1. the reaction Al(CH3)3F* + ZrF3* → Al(CH3)2F* + Zr(CH3)F3* on Al-terminated D023-ZrAl3(110): RPBE//rev-vdW-DF2 (remark: this method puts whole depositions too far uphill) ΔE_rxn (species adsorbed separately) -0.74 eV
2. reaction Rh(cod)(Cp)* → Rh(cod)* + (Cp)* on Rh(100), cod: 1,5-cyclooctadiene: RPBE//rev-vdW-DF2 (remark: this method puts whole depositions too far uphill) ΔE_rxn (species adsorbed separately) -1.86 eV